{"compound": "Ir(CH₂CHCH₂)(CO)₃ adsorbed on Ir(211) with an O precoverage of 7.7 nm⁻²", "system": "slab cell with a surface area of 1.82 nm²", "method": "RPBE//rev-vdW-DF2", "remark": "the same calculation in rev-vdW-DF2 missed its lab check on clean surfaces; an adsorbed state may be short-lived; it may split as it lands", "adsorbate binding energy (negative = attractive) [eV]": 0.53, "ΔΔE_ads vs. clean surface (positive = weaker binding) [eV]": 2.25}
{"compound": "Sr-Sn codoped zincblende GaN with 12.5% and 12.5% of the cations replaced, respectively", "system": "0 GPa, Ga₃₆Sr₆Sn₆N₄₈ quasirandom supercell, single configuration", "method": "r2SCAN+rVV10", "effective number of nearest neighbors of Ga": 3.9, "mean Ga bond length [Å]": 1.963, "effective number of nearest neighbors of Sn": 4.0, "mean Sn bond length [Å]": 2.065, "effective number of nearest neighbors of Sr": 4.0, "mean Sr bond length [Å]": 2.388}
{"compound": "HfB2", "space_group": "P6/mmm", "system": "Mo migration by the interstitial mechanism", "method": "RPBE on r2SCAN geometries", "remark": "not checked against measurements", "energy of the true interstitial relative to the lowest-energy configuration, in which it occupies a host site [eV]": 1.23}
{"compound": "hexagonal BN", "system": "H interstitial, μ_tot(q = +1) = 0 μB, μ_tot(q = 0) = 1 μB", "method": "HISS", "remark": "one charge is never the lowest (negative U); the carrier changes its orbital on the way; such barriers missed their lab check, and real ones can be far lower", "ΔE_b for hole capture, q = 0 (classical, from potential energy curves along the configuration coordinate) [eV]": 0.23}
{"compound": "Al,P:HfO₂, orthorhombic Pbcn, 3.12% Al + 3.12% P on cation sites", "system": "0 GPa, Hf₃₀AlPO₆₄ quasirandom supercell, single configuration", "method": "r2SCAN+rVV10", "average QTAIM atomic charge of Al [e]": 2.61, "average QTAIM atomic charge of Hf [e]": 2.74, "average QTAIM atomic charge of P [e]": 3.69, "average QTAIM atomic charge of O [e]": -1.38}
{"compound": "monoclinic Ga₂O₃", "system": "Se-on-O substitution, O site, CN = 3 (Ga), d_avg = 1.91 Å, M = 1 μB (q = +1), 0 μB (q = 0)", "method": "HSE06 hybrid DFT", "remark": "one charge is never the lowest (negative U); the host also self-traps holes; from an extrapolated curve; such barriers missed their lab check, and real ones can be far lower", "ΔE_b for hole capture, q = 0 (classical, from potential energy curves along the configuration coordinate) [eV]": 0.09}
{"compound": "one Nb atom on free-standing monolayer 1T-ZrS2 with two S vacancies, one in each face and as close as they can be", "method": "RPBE on r2SCAN+rVV10 geometries", "remark": "not checked against measurements; the empty opening is metastable", "E_b for penetration through the sheet, from the landing site [eV]": 1.79}
{"compound": "amorphous In-Ga-Zn-O (In:Ga:Zn = 10:1:1)", "system": "O atom (bonded to 3 In and 1 Zn; 3.24 Å from the defect) at interstitial H (charge +1; as a hydroxyl; nearest metals In at 2.5 Å, In at 2.6 Å, In at 2.6 Å, In at 2.8 Å and In at 3.1 Å)", "method": "r2SCAN meta-GGA", "remark": "not checked against measurements; a learned potential made the glass; includes a lasting rearrangement of the glass; without the cell's charged background, about 0.2 eV higher per unit of positive charge; with the core hole its sign may differ", "O 1s binding energy shift in the initial-state approximation, relative to the O mean in the pristine film [eV]": 0.41, "change in the atom's initial-state O 1s binding energy on introducing the defect [eV]": -0.02}
{"compound": "gaseous Nb(NtBu)H2", "system": "name: (tert-butylimido)dihydridoniobium", "method": "G0W0@ωB97X-D3(BJ)//ωB97X-D3(BJ)", "remark": "not checked against measurements", "BE of occupied level 7 (levels counted from the highest, degeneracies grouped) [eV]": 12.4, "BE of occupied level 8 (levels counted from the highest, degeneracies grouped) [eV]": 13.1, "BE of occupied level 9 (levels counted from the highest, degeneracies grouped) [eV]": 13.9, "BE of occupied level 10 (levels counted from the highest, degeneracies grouped) [eV]": 15.2, "BE of occupied level 11 (levels counted from the highest, degeneracies grouped) [eV]": 15.4, "BE of occupied level 12 (levels counted from the highest, degeneracies grouped) [eV]": 17.6}
{"compound": "transition state of the first step in aqueous-phase Si-O cleavage of the SiO₂ model compound Si(OH)₂F-OSiH₃ by F⁻", "system": "4 further explicit waters, etchant at 1 mol/L, associative path; at this point: Si-F forms", "method": "B3LYP-D4/C-PCM", "Si(central)–O(leaving) bond length [Å]": 1.632, "modulus of the imaginary frequency ω_i [1/cm]": 157, "silicon–fluorine separation along the forming bond [Å]": 2.328, "angle between the incoming and leaving groups at the reaction center [degrees]": 81}
{"compound": "amorphous InZnO_x (In/Zn = 2/1)", "system": "O atom (bonded to 3 In and 1 Zn at 2.13 to 2.32 Å), pristine, quenched model 5", "method": "HSE06 on r2SCAN geometries", "remark": "such values missed their lab check; a learned potential made the glass", "¹⁷O quadrupole coupling constant (C_Q) [MHz]": 4.74}
{"compound": "Mo vacancy at the Si-terminated MoSi₂(101) surface (C11b structure)", "system": "ideal surface with the energetically preferred termination", "method": "RPBE", "remark": "not checked against measurements; its lowest form is Si vacancy plus Si on Mo's site; may depend on the cell's size; uses lower magnetic states in which it wasn't relaxed; this ideal face wouldn't be stable in equilibrium; may not be converged with the cell's size", "E_f^eff at 300 °C (relative to stoichiometric bulk) [eV]": 0.60}
{"compound": "Mg-for-Al substitution at the Σ5 (310)[001] STGB of θ-CuAl₂", "system": "1 solute atom per 0.91 nm²", "method": "DFT (PBEsol)", "remark": "not checked against measurements", "Rice-Wang change in work of separation per solute atom, solute at its most stable site on either fracture surface (negative if embrittling) [eV]": -0.07}
{"compound": "sapphire (Al₂O₃)", "system": "missing O atom paired with a Ga-on-Al substitution, charge +1, spin 1/2, about C1 symmetry, nucleus: O with 3 Al at 1.84 to 1.97 Å and 1 Ga at 1.90 Å, 1.9 Å from the atom with the most spin", "method": "HSE06 hybrid DFT", "remark": "this charge is never the stable one", "principal component of A(¹⁷O) with the smallest absolute value [MHz]": -13.9, "¹⁷O A-tensor eigenvalue of intermediate magnitude [MHz]": -14.0, "¹⁷O HFC principal value A_ii (greatest in magnitude) [MHz]": -30.1, "core-polarization contribution to the ¹⁷O isotropic hyperfine coupling constant [MHz]": 4.04}
{"compound": "RhSi growth on the Si-terminated (011) surface of MnP-type RhSi (lattice parameters b < a < c) by thermal ALD with [RhCl(PF₃)₂]2 first and Si₃H₈ second", "system": "doses: 10 Pa for 2 s then 100 Pa for 10 s, with 5 s purges", "method": "a mean-field microkinetic model on rev-vdW-DF2 (worse than guessing on published processes)", "remark": "this model missed its lab check; growth from the precursor alone may be false; some by-products' volatility is assumed; saturation is unsure, as dense layers rebuild the surface; self-limited growth, with solid SiP favoured; not yet steady", "net Rh GPC at 300 °C [atoms/nm²]": 2.1, "net Si GPC at 300 °C [atoms/nm²]": 2.7}
{"compound": "diamond-cubic Ge", "system": "O interstitial paired with N at a substitutional site, μ_tot(q = 0) = 1 μB, μ_tot(q = -1) = 0 μB", "method": "r2SCAN meta-GGA", "remark": "such barriers missed their lab check, and real ones can be far lower", "classical e⁻ capture barrier (CCD curve crossing, q_initial = 0) [eV]": 0.00}